{"compound": "tetragonal Au5AgSi", "space_group": "P4/mmm", "system": "neutral silver interstitial, 28-atom host supercell", "method": "HSE06", "N(E) within ~0.4 eV of EF [states/eV per atom]": 0.249}
{"compound": "triclinic Cd7Se3Te4", "space_group": "P1", "system": "bromine substituting for tellurium (site 2 of 4), 1 of 8 replaced", "method": "optB88-vdW", "remark": "doubtful: it includes the strain energy of another functional's geometry", "ΔE_sub [eV]": -0.16}
{"compound": "CaSb2O4", "space_group": "C2/m", "system": "sheet, 2 layers", "method": "HSE06+D3(BJ)", "CBM depth below vacuum [eV]": 1.85}
{"compound": "trigonal Rb2HfF6", "space_group": "P-3m1", "system": "(11-20) surface, thickness t = 9.1 Å", "method": "N12-SX", "E_vac − E_VBM [eV]": 9.74}
{"compound": "RhCu2Zn5", "space_group": "C2/m", "system": "neutral Zn-on-Rh antisite, 32-atom cell, from the pure elements", "method": "PBEsol", "defect formation enthalpy ΔHf [eV]": 1.54}
{"compound": "orthorhombic Mo2RhCo", "space_group": "Pmmm", "method": "r2SCAN", "N(E) within ~0.4 eV of EF [states/eV per atom]": 0.681, "shear modulus (VRH average) [GPa]": 131.4, "polycrystalline Young's modulus (Hill) [GPa]": 341.2, "Voigt-Reuss-Hill Poisson ratio ν_VRH": 0.298, "longitudinal wave speed cL in a polycrystal [km s⁻¹]": 6.514, "polycrystalline transverse sound velocity [km s⁻¹]": 3.493}
{"compound": "orthorhombic IrGeP", "space_group": "Pmn21", "method": "PBEsol", "remark": "without LO-TO splitting", "ω_max(Γ) [cm⁻¹]": 461}
{"compound": "cubic K3ReH6", "space_group": "Fm-3m", "system": "(110) surface, thickness t = 9.0 Å", "method": "PBEsol", "workfunction [eV]": 1.99}
{"compound": "orthorhombic GaBiO4", "space_group": "Cmmm", "system": "(100) surface, thickness t = 9.9 Å", "method": "HSE12", "computed minimum direct energy gap [eV]": 0.507}
{"compound": "monoclinic Ir2P3N", "space_group": "P21", "method": "PBEsol", "ΔHf [eV per atom]": -0.38}
{"compound": "Ir3Ni", "system": "(100) thin film, approx. thickness 8 Å, Be instead of the outermost Ir", "method": "PBEsol", "N(E) within ~0.2 eV of EF [states/eV per atom]": 0.822}
{"compound": "MgPb3S4", "space_group": "R-3m", "system": "neutral Mg-on-S antisite (next to 3 Mg and 3 Pb), 32-atom cell, from the pure elements", "method": "LDA", "defect formation enthalpy ΔHf [eV]": 3.71}
{"compound": "monoclinic Hf5S8Se2", "space_group": "C2/m", "system": "ultrathin sheet, 1-layer-thick film", "method": "HISS", "E_vac − E_VBM [eV]": 7.11}
{"compound": "Sc2Co3Ga", "space_group": "P63/mmc", "method": "r2SCAN", "remark": "doubtful: the cells may be in different spin or electronic states, so their differences needn't come from the stated change", "incompressibility [GPa]": 154}
{"compound": "rhombohedral La2PtPd", "space_group": "R-3m", "method": "PBEsol", "remark": "without LO-TO splitting", "ω_max(Γ) [cm⁻¹]": 139}
{"compound": "monoclinic ZnGePAs", "space_group": "Cc", "system": "(010) surface, thickness t = 11.8 Å", "method": "OFR2", "remark": "doubtful: it includes the strain energy of another functional's geometry", "surface formation energy [J/m^2]": 0.79}